Computed values

## N on O's site in amorphous In-Ga-Zn oxide (In:Ga:Zn = 4:1:1), at an O site originally bonded to In at 2.04 Å, In at 2.09 Å, In at 2.12 Å, Fermi level at the conduction band minimum, against ½N2 and ½O2
DFT-r2SCAN results
remark: a learned potential made the glass; not checked against measurements, and a related check on crystals missed; a single hole may be bound too weakly; one site in one model
formation energy (charge 0): 4.60 eV

## SiH2N(C(CH3)(NCH3))(CH3) adsorbed on Si-terminated CoSi2(111)
RPBE//rev-vdW-DF2 results
remark: the same calculation in rev-vdW-DF2 missed its lab check
formation energy (against CH4(g), NH3(g), SiH4(g) and H2(g)): 4.34 eV

## interstitial H near the interface of nitrided SiO2 on 4H-SiC(11-20), 1.5 Å into the 4H-SiC from interface 2, bonded to 1 N at charge +1, bonded to 2 Si at charge -1, Fermi level at the VBM of 4H-SiC, against H2 molecules
HISS results
remark: one site in one model; its depth differs with its charge; not checked against measurements
formation energy (charge -1): 4.75 eV

## interstitial fluorine in amorphous indium gallium oxide (In:Ga = 2:1), site occupied as fluoride at defect charge -1, In cations 2.21, 2.22 and 2.65 Å from F, electron chemical potential at the CBM, ½F2 reference state
DFT-r2SCAN results
remark: a learned potential made the glass; not checked against measurements; one site in one model; includes a lasting rearrangement of the glass
formation energy (charge -1): -3.18 eV

## CH3CH(CH3)NCHCNCH(CH3)CH3 adsorbed on Co/Si-terminated CoSi(100)
RPBE//rev-vdW-DF2 results
remark: the same calculation in rev-vdW-DF2 missed its lab check
formation energy (against CH4(g), NH3(g) and H2(g)): 9.06 eV

## F interstitial in amorphous In-Ga-Zn-O (In:Ga:Zn = 1:3:2), mean over sites, E_F = E_CBM, vs. ½F2
DFT-r2SCAN results
remark: a learned potential made the glass; not checked against measurements
formation energy (charge -1): -3.41 eV

## interstitial chlorine in amorphous gallium zinc oxide (Ga:Zn = 2:1), at a site where it rests at charge -1 as a chloride ion, with Cl bonded to Ga at 2.36 Å, Fermi level at the conduction band minimum, against ½Cl2
HISS results
remark: a learned potential made the glass; not checked against measurements; one site in one model
formation energy (charge -1): -2.14 eV

## amorphous InGaZnO4 with one O atom replaced by Cl, parent site O, CN = 3: Ga 1.83 Å, Zn 1.93 Å, Zn 1.96 Å, Fermi level: CBM, references: ½Cl2, ½O2
DD-PBE0 results
remark: a learned potential made the glass; not checked against measurements; one site in one model; includes a lasting rearrangement of the glass
formation energy (charge -1): 2.85 eV

## Al(N(CH3)2)3Cl surface species on the Al-terminated (110) facet of γ-phase TiAl
r²SCAN+rVV10//rev-vdW-DF2 results
remark: the same calculation in rev-vdW-DF2 missed its lab check; the slab's lower magnetic state isn't used
formation energy (against Al(s), CH4(g), NH3(g), HCl(g) and H2(g)): 1.31 eV

## CHOH adsorbed on Si-terminated TiSi2(111) (Strukturbericht C54)
RPBE//rev-vdW-DF2 results
remark: the same calculation in rev-vdW-DF2 missed its lab check
formation energy (against CH4(g), H2O(g) and H2(g)): 2.57 eV

## RuO(tmm) adsorbed on Ru(10-11), tmm: trimethylenemethane
rev-vdW-DF2 results
remark: this method missed its lab check
formation energy (against Ru(s), CH4(g), H2O(g) and H2(g)): 2.32 eV

## nitrogen incorporated in place of oxygen in an amorphous Ga-Zn-O network (Ga-to-Zn ratio of 5 to 1), O site, originally CN = 3 with r(O–Ga) = 1.82, 1.84, 1.95 Å, E_C − E_F = 0, w.r.t. ½N2 and ½O2
DFT-r2SCAN results
remark: a learned potential made the glass; not checked against measurements, and a related check on crystals missed; one site in one model; may include the glass's own relaxation
formation energy (charge -1): 3.66 eV